Calculated properties

crystal  space group  system  theory  lowest optical phonon at the zone centre (negative if imaginary) [cm⁻¹]  mean electronic relative permittivity  long-wavelength refractive index (mean over directions)
Li2SnF6  P-31m  +1% uniaxial strain along [11-20], other dimensions held  DFT-r2SCAN  176.0  2.164  1.471